DFT results

According to r2SCAN+rVV10, vanadium (110) (Im$\bar{3}$m) on a chromium (110) (Im$\bar{3}$m) substrate, coincidence cell 2 has a work of separation of 6.03 J/m2 and a d$_{min}$ (film–substrate) of 2.58 angstrom.
According to r2SCAN, Au1 Ni1 Ti1 (space group #107) has a ρ$_{calc}$ of 11.62 g/cm^3, a signed distance to the hull of all other phases (positive above) of 8 meV per atom, a cohesive energy per atom of 4.72 eV atom⁻¹ and a DOS at E$_{F}$ of 0.41 per eV per atom.
According to r2SCAN+rVV10 with HSE06 band edges, carbon (111) (Fd$\bar{3}$m) covered by Ti$_{2}$InN (0001) (P6$_{3}$/mmc) (remark: this method failed a lab check: a barrier's change between two metals on one substrate) has a Schottky barrier height for electrons of 4.19 eV and a Schottky barrier height for holes of 1.11 eV.
At the r2SCAN+rVV10 with HSE06 band edges level, the silicon carbide (110) (F$\bar{4}$3m)/RbLaO$_{2}$ (10$\bar{1}$4) (R$\bar{3}$m) interface shows a valence-band edge of the film above that of the substrate of -0.230 eV and a conduction-band edge of the film above that of the substrate of -2.75 eV.
According to r2SCAN+rVV10 with HSE06 band edges, lanthanum oxyorthosilicate (010) (P2$_{1}$/c) covered by lanthanum monosulfide (100) (Fm$\bar{3}$m) (remark: this method failed a lab check: a barrier's change between two metals on one substrate) has a Schottky barrier height for electrons of 1.37 eV and a Schottky barrier height for holes of 4.87 eV.
At the r2SCAN+rVV10 with HSE06 band edges level, the Na$_{2}$HgO$_{2}$ (001) (I4/mmm)/silicon (100) (Fd$\bar{3}$m) interface shows a valence-band edge of the film above that of the substrate of -0.301 eV and a conduction-band edge of the film above that of the substrate of 1.37 eV.
According to r2SCAN+rVV10, Nb$_{3}$B$_{2}$ (100) (P4/mbm) on a tungsten carbide (10$\bar{1}$0) (P$\bar{6}$m2) substrate has a work of separation of 5.10 J/m2, a d$_{min}$ (film–substrate) of 1.51 angstrom and a contact potential across the interface of -0.925 eV.
At the r2SCAN+rVV10 with HSE06 band edges level, calcium stannate (01$\bar{1}$2) (R$\bar{3}$) covered by tungsten ditelluride (001) (Pmn2$_{1}$) (remark: this method failed a lab check: a barrier's change between two metals on one substrate) shows a Schottky barrier height for electrons of 2.47 eV and a Schottky barrier height for holes of 2.33 eV.
According to r2SCAN+rVV10, P63/mmc Ti3AlC2(0001) on Pnma YAlO3(001), fit 2 (remark: this method failed a lab check: work of separation) has a work of separation of 2.70 J/m2.
At the r2SCAN+rVV10 with HSE06 band edges level, the RbDyO$_{2}$ (0001) (R$\bar{3}$m)/tungsten diselenide (0001) (P6$_{3}$/mmc) interface (remark: 4f levels left out) shows a valence-band edge of the film above that of the substrate of 0.533 eV and a conduction-band edge of the film above that of the substrate of 4.15 eV.
According to r2SCAN+rVV10, tungsten diselenide (0001) (P6$_{3}$/mmc) on a tin telluride (111) (Fm$\bar{3}$m) substrate has a work of separation of 0.268 J/m2, a d$_{min}$ (film–substrate) of 3.29 angstrom and a dipole-induced potential shift at the interface of 0.0115 eV.
At the r2SCAN+rVV10 level, zinc (10$\bar{1}$0) (P6$_{3}$/mmc) on an yttrium scandate (110) (Pnma) substrate (remark: this method failed a lab check: work of separation) shows a work of separation of 1.10 J/m2.
At the r2SCAN+rVV10 level, zinc gallate (100) (Fd$\bar{3}$m) on a MgRh$_{2}$O$_{4}$ (100) (Fd$\bar{3}$m) substrate shows a work of separation of 5.07 J/m2, a d$_{min}$ (film–substrate) of 1.97 angstrom and a dipole-induced potential shift at the interface of 1.11 eV.
According to r2SCAN+rVV10 with HSE06 band edges, C2/m As2Te3(001) on P-3m1 CaMg2As2(0001) has a valence-band edge of the film above that of the substrate of -0.206 eV and a conduction-band edge of the film above that of the substrate of -1.38 eV.
At the r2SCAN+rVV10 level, Imm2 Cu2GeTe3(101) on F-43m ZnS(111)A (remark: this method failed a lab check: work of separation) shows a work of separation of 0.887 J/m2.
According to r2SCAN+rVV10, calcium oxide (100) (Fm$\bar{3}$m) on a gallium borate (10$\bar{1}$4) (R$\bar{3}$c) substrate has a work of separation of 0.717 J/m2, a d$_{min}$ (film–substrate) of 1.89 angstrom and a dipole-induced potential shift at the interface of -1.51 eV.